cubic C [Fd-3m], Li_i at the Lomer dislocation, Burgers vector 1/2⟨110⟩, line along ⟨110⟩, glide plane (001), core structure: 5/7 ring, one defect per 10.1 Å of line by DFT-r2SCAN (remark: not checked against measurements; the crystal between the cell's cores is strongly sheared) -> ε(+1/0) − E_VBM,bulk at the core 1.91 eV, ε(0/-1) − E_VBM,bulk at the core 2.43 eV
Zn on Hf's site near the interface of amorphous HfO2 on amorphous InGa3Zn2O8, 1.3 Å into the amorphous HfO2 from interface 2, at a site bonded to 6 O by DFT-HSE06 (remark: one site in one model) -> total spin magnetization in charge state 0 2 μB, shortest bond length of the Zn atom, to O, charge state 0 1.991 Å, intrinsic atomic orbital charge, Zn atom, q = 0 1.53 e, highest Hirshfeld atomic spin density, on O, q = 0 0.71 μB
beta-Ga2O3 [C2/m], Be on Ga's site, on the Ga site with 4 O neighbours at a mean 1.84 Å, net spin 2 μB at charge +1 and 1 μB at charge 0 by DFT-r2SCAN (remark: the same atoms are lower as another defect; one charge would lose its carrier to a band; from an extrapolated curve; such barriers missed their lab check, and real ones can be far lower) -> ΔEb for electron capture, q = +1 (classical, from potential energy curves along the configuration coordinate) 2.33 eV, Marcus barrier for electron capture in charge state +1 2.35 eV
CHOH adsorbed on Rh(111) already carrying 3.0 PF3 adsorbates per square nanometre, simulation cell of 1.01 nm² in the surface plane by rev-vdW-DF2 (remark: an adsorbed state may be short-lived) -> minimum adsorbate–surface C–Rh distance 2.06 Å, r(C–H) within the adsorbate 1.11 Å, r(C–O) within the adsorbate 1.35 Å, r(O–H) within the adsorbate 0.99 Å
the aqueous cleavage of the Si-Si bond of SiH2(SiH3)-SiH3 (a cluster model of silicon) by HF, 4 further explicit waters, etchant at 1 mol/L, an alternative to the lowest path found, associative path by r2SCAN-D4/SMD//B3LYP-D4 (remark: this method missed its lab check) -> Gibbs free energy barrier at 25 °C (largest rise from the reactants or any preceding minimum) 108.6 kJ/mol
cubic NiSi2 [Fm-3m], vacancy-assisted osmium migration, Ni-site species + V_Ni pair, chemical-potential range cut off by elemental precipitation or spontaneous vacancies, stability against other compounds not imposed by DFT-r2SCAN (remark: this method missed its lab check; diffusion in real samples may be far faster) -> Ni-rich activation energy for diffusion via equilibrium vacancies 6.44 eV, Si-rich activation energy for diffusion via equilibrium vacancies 6.11 eV
gas-phase insertion reaction of GeH2 with TaI5 giving Ta(GeH2I)I4 by CCSD(T)//ωB97X-D3(BJ) (remark: the same calculation in ωB97M-V missed its lab check on transition metals' reaction enthalpies; the bond is only partly broken in the product) -> H(products) − H(reactants) at 298 K -193.6 kJ/mol
Ni2Al3 [P-3m1], Mn migration by the vacancy mechanism, on Al's site, paired with a vacancy of Al by DFT-r2SCAN (remark: not checked against measurements; an upper bound; activation energies built on it missed their lab check) -> migration energy in the (001) plane 0.72 eV, upper bound on the migration barrier for three-dimensional diffusion 1.14 eV, peak energy of the highest impurity–vacancy exchange step, measured from the most strongly bound impurity–vacancy pair 0.57 eV
Zn(C2H5)2 adsorbed on W(110) by rev-vdW-DF2 (remark: some starts fell apart, so it may be short-lived) -> zero-point energy change on adsorption (ΔZPE) -0.03 eV, Bader charge on the adsorbate (net) -0.37 e, ΔΦ (after minus before adsorption) at one adsorbate per 1.14 nm² -0.49 eV, highest harmonic vibrational frequency of the adsorbate 2999 cm^-1
wurtzite AlN [P63mc], B(Al)–N(i), charge +1, spin 1, about Cs symmetry, nucleus: Al with 4 N at 1.87 to 1.90 Å, 4.2 Å from the atom with the most spin, mean of 2 alike by PBEsol on HSE06 geometries (remark: the ground state is unsure; the isotropic part lacks core polarization) -> isotropic component of the aluminum-27 hyperfine interaction 9.03 MHz, axial part b of the aluminum-27 hyperfine interaction (A∥ = A_iso + 2b) 1.08 MHz
orthorhombic TiSi [Pnma], Be(Ti) by DFT-r2SCAN (remark: not checked against measurements) -> heat of solution of beryllium (references: bulk Be and bulk Ti) 3.45 eV
non-crystalline Hf2Si2O5N2, reaction Si-N + H2 → Si-H + H-N of one molecule with one Si-N bond, at one 1.68 Å bond picked as typical, with the attacked Si bonded to 2 O and 2 N, and the leaving N to 2 Si and 1 Hf at angles of 126° and 134° to the bond by r2SCAN+rVV10 (remark: this method missed its lab check on reaction energies; a learned potential made the glass; the search is unsure in glasses with a metal; the attacked bond doesn't fully break) -> free energy change of the reaction at 25 °C with every gaseous species at 1 bar 1.97 eV, free energy change of the reaction at 400 °C with every gaseous species at 1 bar 2.47 eV, free energy change of the reaction at 900 °C with every gaseous species at 1 bar 3.15 eV
reaction MoH2Cp2* → MoH2(cyclo[CCHCHCHCH])(Cp)* + H* on Mo(321) precovered with 6.6 CO per nm², simulation cell of 1.67 nm² in the surface plane by harmonic transition-state theory on rev-vdW-DF2 (remark: this method missed its lab check on clean surfaces' barriers; the barrier may be too low, as DFT didn't follow the whole path; DFT didn't follow the whole path; may be too fast, as any rise to the separated fragments isn't counted) -> log10 of the reactive sticking coefficient at 300 °C, neglecting site blocking by the layer 0.0
vapor-phase abstraction reaction of B(CH3)3 with fluorine atoms producing B(CH2)(CH3)2 and HF by PBE0-D3(BJ)//ωB97X-D3(BJ) -> H(products) − H(reactants) at 298 K -159.3 kJ/mol
surface reaction CoO(Me-amd)(ads) → CoO(ads) + Me-amd(ads) on Co(0001), Me-amd: N,N'-dimethylacetamidinate by rev-vdW-DF2 (remark: this method puts whole depositions too far uphill) -> ΔrE for separately adsorbed species 0.45 eV
the reaction N2H4* → 2 NH2* on Ir(100) by rev-vdW-DF2 (remark: not checked against measurements) -> ΔrE for separately adsorbed species -2.11 eV